Simulation summary

| Formula | Space group | Theory | E_f [eV atom⁻¹] |
|---|---|---|---|
| FePdNi | Amm2 | SevenNet-l3i5 (machine-learned potential) | -0.07 |